Simulation summary

| formula | symmetry | case | method | remark | result |
|---|---|---|---|---|---|
| Fe2IrRh6 | C2/m | - | GGA-PBEsol | - | lattice parameter a 13.76 Å; cell parameter along the b axis 2.673 Å; cell length c 7.135 Å; crystallographic density Dx 12.91 g cm⁻³; average distance from each atom to its closest neighbor 2.609 Å; conventional unit-cell parameter β 115.5 deg |
| AuAg8 | I4/mmm | (100) surface, 17.2 Å film | r2SCAN+SOC | doubtful: it includes the strain energy of another functional's geometry | surface formation energy 1.1 J/m2 |
| (100)-oriented CsH₄KPd surface | I-4m2, #119 | 9.1 Å thick film | r2SCAN+D3(BJ)-ATM | - | EA 1.5 eV |
| C₃TaTi₃ | Cmcm, #63 | - | HSE06 | - | atomic volume 11 Å³ per atom |
| NiRh₂Ti | P4/mmm, #123 | - | SOGGA11 | - | near-Fermi-level density of states (DOS, window half-width ≈ 0.4 eV) 0.921 states/eV per atom |
| B₄CoFe₂La₂Pt | C222, #21 | - | HSEsol | - | alloy formation enthalpy from the I-4m2 parent compounds LaFeCoB₂ and LaFePtB₂ -12.66 meV/atom |
| AgAl₃Ni₂ | P4/mmm, #123 | neutral Al vacancy (8-fold site), 24 atoms/cell | LDA | - | near-Fermi-level density of states (DOS, window half-width ≈ 0.4 eV) 0.406 states/eV per atom |
| (110)-oriented Al₃Ru₂ surface | I4/mmm, #139 | 8.7 Å thick film | r²SCAN | - | average distance from each atom to its closest neighbor 2.524 Å; slab thickness between the outermost nuclei 6.660 Å; smallest interatomic separation 2.482 Å |
| Ag₂AlF₅ | - | slab cut parallel to the (010) plane, roughly 14 angstroms thick, using the ordered phase's crystallographic axes, outermost fluorine atoms replaced by chlorine | GGA-PBEsol | - | EA 6.0 eV |
| La2Ir2Ni | Immm | - | GGA-PBEsol | - | bulk modulus B 124 GPa |
| (010)-oriented Hf₂N₆ScZr₃ surface | C2/m, #12 | 14.4 Å thick film | r2SCAN+SOC | - | near-Fermi-level density of states (DOS, window half-width ≈ 0.2 eV) 0.378 states/eV per atom |
| KPZn | P-6m2, #187 | - | HSE06 | - | calculated lowest direct band-gap energy E_dir 1.601 eV |
| In4Al4PAs7 | R3m | neutral In vacancy (site 1 of 4), 48-atom cell | LDA | - | maximum spin magnetic moment on a single atom 0.627 μ_B |
| alpha-OSn | P4/nmm, #129 | Sn-site Mo, substitution level 1/16 | r²SCAN | doubtful: differences from other cells or methods may come from unequal k-meshes, smearings or other settings | maximum spin magnetic moment on a single atom 2.094 μ_B |
| (001)-oriented AgSr₂ surface | Pnma, #62 | 11.1 Å thick film | HSE06 | - | near-Fermi-level density of states (DOS, window half-width ≈ 0.2 eV) 0.552 states/eV per atom |
| rock-salt NTi | - | Ti-site Na, substitution level 1/27 | GGA-PBEsol | - | near-Fermi-level density of states (DOS, window half-width ≈ 0.4 eV) 0.375 states/eV per atom |